Computed values

compound & space group & case & method & remark & result \\
\hline
CHOH(ads) on NiSi2(111) with Si termination & - & - & optB88-vdW//rev-vdW-DF2 & the same calculation in rev-vdW-DF2 missed its lab check & formation energy (against CH4(g), H2O(g) and H2(g)) 1.89 eV \\
orthorhombic CaSi (calcium monosilicide) & Cmcm, #63 & 0.2 at.% excess Ca & PBEsol + dilute-defect thermodynamics & the same calculation in r2SCAN missed its lab check on diffusion in compounds & effective activation energy at 300 °C of diffusion by the Ca vacancy, formation plus migration (along c) 4.04 eV; effective activation energy at 300 °C of diffusion by the Si vacancy, formation plus migration (along c) 0.81 eV; effective activation energy at 300 °C of diffusion by the Ca antisite-vacancy pair, formation plus migration (along c) 1.68 eV; effective activation energy at 300 °C of diffusion by the divacancy, formation plus migration (along c) 3.62 eV; effective activation energy at 300 °C of diffusion by the Ca interstitial, formation plus migration (along c) 3.35 eV \\
In-Ga-Zn oxide (amorphous, 3:1:2 metal atomic ratio) & - & Zn atom (bonded to 4 O; 3.57 Å from the defect) at an O vacancy (charge +2; the missing O was bonded to 2 In and 2 Zn; nearest metals Zn at 1.9 Å, In at 2.2 Å, In at 2.3 Å, Zn at 2.5 Å and In at 3.6 Å) & r2SCAN & such values missed their lab check; a learned potential made the glass & quadrupole coupling C_Q of ⁶⁷Zn -18.7 MHz; field-gradient asymmetry η 0.54 \\
aqueous cleavage of the Si-Si bond of SiF-Si across the dimer of a nine-atom cage cut from Si(100) and capped with H (a cluster model of silicon) by HF & - & 3 further explicit waters, etchant at 1 mol/L, associative path & ωB97M-V/SMD//B3LYP-D4 & this method missed its lab check; the change with temperature is unreliable & Gibbs energy barrier at 80 °C (largest rise from the reactants or any minimum reached first) 76.3 kJ/mol; log10 of the Eyring rate per bond in s⁻¹ (80 °C, 1 mol/L of etchant) 1.6 \\
amorphous Al2O3 between Mo(110) electrodes with 6.2 more O per nm² & - & O atom (bonded to 3 Al at 1.77 to 2.07 Å; 1.7 Å from the defect's centre; 3.1 Å into the amorphous Al2O3 from the electrode's outer plane) at an O vacancy (3.9 Å into the amorphous Al2O3 from the electrode's outer plane) in a stack & PBEsol ΔSCF on r2SCAN geometries & atoms' shifts narrowly missed their lab check; one small model of the interface; the stack has a lower, rebuilt form; includes a wider rearrangement of the stack; the oxide's binding energies are probably too high & core-level O 1s binding energy (from the Fermi level, calibrated to one measured line) 531.84 eV \\
interstitial Ru in amorphous Zr2Al2O7 & - & charge 0, mean over cells & r2SCAN & a learned potential made the glass & Bader charge of Ru (at the transition state of migration) 0.14 e; net spin moment (at the transition state of migration) 0 μB; distance from Ru to its nearest atom (at the transition state of migration) 2.06 Å; strain energy of the glass (at the transition state of migration) 1.88 eV \\
Ti(NH2)(HI)* formation from Ti(NH3)I* on N/Ti-terminated TiN(100) & - & - & rev-vdW-DF2 & this method missed its lab check; the barrier may be too low, as DFT didn't follow the whole path & activation barrier from the adsorbed reactant 2.26 eV \\
loss of one H atom from adsorbed CH3CCH to the surface, forming CH3CC* and H*, on Si-terminated MoSi2(112) in the tetragonal phase & - & - & harmonic transition-state theory on optB88-vdW//rev-vdW-DF2 & the same calculation in rev-vdW-DF2 missed its lab check on barriers; the surface itself rearranges & log10 of the backward rate constant in s⁻¹ (300 °C, per site at unit coverages) 2.4 \\
wurtzite AlN with Zn on 16.7% of the cation sites and Zr on 16.7% of the cation sites & - & (0001) film at +3% biaxial strain, one quasi-random Al32Zn8Zr8N48 cell & PBEsol & not checked against measurements & lattice constant a 3.322 Å; lattice constant c 4.890 Å \\
In-Ga-Zn oxide (amorphous, 1:3:2 metal atomic ratio) & - & O atom (bonded to 3 Ga; to 1 In and 2 Ga without the defect; 3.34 Å from the defect) at an O vacancy (charge 0; the missing O was bonded to 3 In and 1 Ga; nearest metals Ga at 1.7 Å, In at 2.2 Å, In at 2.5 Å, In at 2.6 Å and Zn at 3.1 Å) & r2SCAN & such values missed their lab check; a learned potential made the glass & quadrupole coupling C_Q of ¹⁷O -3.20 MHz; field-gradient asymmetry η 0.79 \\
hydroxylated monoclinic-phase ZrO2 (-111), bridging OH site density 4.5 per nm² & - & reaction O-H* + ZrCp(NMe2)3 → O-Zr(NMe2)3* + CpH (first ligand exchange), 1.33 nm² cell & HSE06-D3(BJ)//r2SCAN+rVV10 & not checked against measurements & reaction energy (from the separated reactants to the separated products) -2.66 eV; reaction energy (from the separated reactants to the adsorbed products, before desorption) -3.47 eV; desorption energy of the gaseous product 0.81 eV \\
Si DB with three O nearest neighbours near the interface of SiO2/4H-SiC, polar faces & - & 4.6 Å into the amorphous SiO2 from interface 1, the Si face, (0001), of 4H-SiC against SiO2, total charge 0, reaction: Si-H + H′2 → Si-H′ + HH′ & r2SCAN + transition-state theory with a kT/h prefactor & one path at one site in one model; the same calculation in HSE06 missed its lab check & log10 of the zero-point-corrected forward rate per second (at 125 °C) -23.3; log10 of the zero-point-corrected forward rate per second (at 400 °C) -8.3; log10 of the zero-point-corrected reverse rate per second (at 125 °C) -23.1; log10 of the zero-point-corrected reverse rate per second (at 400 °C) -8.1 \\
P42/nmc tetragonal HfO2, Mg on 3.12% of cation sites, compensating O vacancies on 1.56% of O sites & - & clamped to the polar phase's (111) plane at +3% biaxial strain, in its own lowest orientation, one quasi-random Hf31MgO63 cell & LDA & not checked against measurements; the tetragonal cell is distorted, and is tetragonal only on average & shortest edge of the pseudocubic cell 5.046 Å; middle edge of the pseudocubic cell 5.055 Å; longest edge of the pseudocubic cell 5.174 Å \\
amorphous HfO2 surface with an OH density of 6.7 nm⁻² & - & tetrakis(dimethylamido)hafnium adsorbed on a full inhibitor layer of ethanol (bound by EtOH + OH* → C2H5O* + H2O; 5.9 per nm²), less one molecule per cell,, 1.19 nm² cell & r2SCAN+rVV10 & not checked against measurements; one patch of a glass that a learned potential made & molecular adsorption energy (negative if bound) -0.84 eV \\
interfacial Ru in the Cu(111)/SiO2(0001) coincidence interface (crystalline SiO2, α-quartz structure, O-terminated) & - & one solute atom per 0.66 nm², matched at 4:1 surface cells, rotated by 0°, SiO2 strained by 2.8% and 2.8% & r2SCAN & this method missed its lab check; an idealized interface, with no sites tried inside the SiO2; the conductor would break within itself first; the bare oxygen-rich face may have a lower form & Rice-Wang change in the work of separation per solute atom (negative if embrittling) (solute on the Cu fracture surface) -0.33 eV; change in the work of separation per area (solute on the Cu fracture surface) -0.08 J/m² \\
bare Mo(110) & - & reaction MoO2Cl2 → MoO2Cl* + Cl* at a full inhibitor layer of trichloro(propyl)silane (bound by Si(nPr)Cl3 → SiC3H7* + 3 Cl*; 2.0 per nm²), less one molecule per cell,, 1.54 nm² cell & optB88-vdW//r2SCAN+rVV10 & not checked against measurements; an unconfirmed saddle; the inhibitors move aside, over an unknown barrier; the reference layer relaxed to a lower form & transition-state energy (relative to the separated reactants) -3.61 eV; activation barrier (from the adsorbed state) 0.02 eV \\